Calculated properties

Crystal; Symmetry; System; Method; Remark; Result
SiO2/4H-SiC(1-100); -; "C atom (bonded to 4 Si at 1.86 to 1.95 Å; 3.1 Å from the defect's centre; 3.7 Å into the 4H-SiC from the interface) at a C vacancy (charge +2; 5.6 Å into the 4H-SiC from the interface) in a stack"; r²SCAN ΔSCF on HSE06 geometries; "atoms' shifts narrowly missed their lab check; one small model of the interface"; EB(C 1s) − ⟨EB⟩(C 1s inside defect-free 4H-SiC) 0.97 eV
monoclinic ZrO2(001) carrying 7.5 bridging OH groups per nm²; -; etch step *Zr + *OH + HF(g) + HF(g) → *Zr-F + HF(g) + H2O(g) (HF turning OH into H2O, with a second HF as the proton's relay), 1.07 nm² surface cell; r²SCAN+rVV10; -; "ΔE_ZPE (coadsorption of both molecules, before reaction) 0.14 eV; ZPE correction to the reaction energy (separated reactants → separated products) 0.01 eV"
amorphous In-Ga-Zn-O (In:Ga:Zn = 5:1:6); -; "O atom (bonded to 2 In and 2 Zn; 3.80 Å from the defect) at interstitial H (charge -1; as H on metal; nearest metals Zn at 1.6 Å, In at 2.0 Å, Zn at 2.4 Å, Zn at 2.6 Å and Zn at 3.2 Å)"; r²SCAN; "not checked against measurements; a learned potential made the glass; usually not the lowest form at this charge; includes a lasting rearrangement of the glass; without the cell's charged background, about 0.2 eV higher per unit of positive charge; with the core hole its sign may differ"; "O 1s BE shift (initial state only) vs. mean O BE of the defect-free film -0.05 eV; initial-state O 1s core-level binding energy shift relative to the same atom in the defect-free structure 0.07 eV"
AlN (0001) face with adsorbed fluorine (F/top-layer Al atomic ratio = 0.75); -; "surface F atom (bonded to Al; 0.1 Å below the adsorbate-free surface's top heavy atom; one of 5 alike) beside intact adsorbed HNMe2, 1.00 nm⁻² coverage"; PBEsol ΔSCF on r²SCAN+rVV10 geometries; "its lab check passed, but had no case like this; the slab has an unscreened polarization field; the slab's own field lowers the top's lines by roughly 0.55 eV against the substrate's; a bond of the surface opens"; binding energy Eb of the fluorine 1s level with respect to the vacuum level of the surface without adsorbates (calibrated to one measured line) 690.48 eV
the reaction CH3OH* → CH3* + OH* on Rh(211) precovered with 9.4 CO per nm²; -; 1.07 nm² cell; harmonic transition-state theory on RPBE//rev-vdW-DF2; the layer rearranges into a higher form than its reference, and a lower one may exist; log10(k_rev/s⁻¹) at 300 °C, per site at unit coverages -0.8
corundum (Al2O3); -; Ga_Al–Cu_i, q = +2, S = 1/2, approximately C1 symmetry; HSE; -; "sum of Al atomic spin populations -0.01 electrons; sum of Cu atomic spin populations 0.70 electrons; sum of Ga atomic spin populations 0.00 electrons; sum of O atomic spin populations 0.30 electrons"
a-InGaZnO4 terminated by OH at an areal density of 6.9 nm⁻²; -; band of the O-H stretch of weakly hydrogen-bonded OH bonded to In and Zn (one mode per cell) at the reacting site after the step O-H* + O-SiH2(NHtBu)* → (O)2SiH2* + tBuNH2 (earlier: SiH2(NHtBu)2 binds at O-H and loses NHtBu as tBuNH2), cell area 1.2 nm²; r²SCAN+rVV10; "not checked against measurements; one small patch, and a learned potential made the glass; the product may have lower forms"; integrated IR absorption intensity per cell, polarised along the surface normal 6.8 km/mol
Ti2CN; I41/amd; Bi migration by the vacancy mechanism, an ordered alloy, on Ti's site, paired with a vacancy of Ti; RPBE on r²SCAN geometries; "the same calculation in r2SCAN missed its lab check; diffusion in real samples may be far faster"; activation energy of diffusion with equilibrium vacancies, referenced to bulk Ti 8.76 eV